short-circuited Mo(110)/wurtzite Al₀.₆₇Sc₀.₃₃N(0001)/Mo(110) capacitor, 8 cation planes thick, ordered alloy with zigzag chains of the rarer cation, bcc Mo strained to fit the film, single domain, with Mg in place of all the outermost cations at its top interface; spin-polarized r2SCAN+rVV10 on geometries relaxed without spin (remark: not checked against measurements; an interface reacted); energy of the up-polarized state relative to the down-polarized state 0.98 J/m2
TiN/Al₀.₆₇Sc₀.₃₃N/TiN stack in short circuit ((0001)-oriented wurtzite film, Ti-terminated (111) electrodes), 8 cation planes thick, ordered alloy with zigzag chains of the rarer cation, rock-salt TiN strained to fit the film, single domain, with 1/3 F added for each outermost cation at its top interface; PBEsol on r2SCAN+rVV10 geometries (remark: not checked against measurements; the electrode is strained by up to 5.6%; an interface reacted); energy of the up-polarized state relative to the down-polarized state -0.46 J/m2
short-circuited Pt(111)/wurtzite Al₀.₆₇Sc₀.₃₃N(0001)/Pt(111) capacitor, 8 cation planes thick, ordered alloy with zigzag chains of the rarer cation, fcc Pt strained to fit the film, abrupt single-domain model, with 1 N removed and 1 O added for each outermost cation at its top interface; spin-polarized r2SCAN+rVV10 on geometries relaxed without spin (remark: not checked against measurements); energy of the up-polarized state relative to the down-polarized state 0.19 J/m2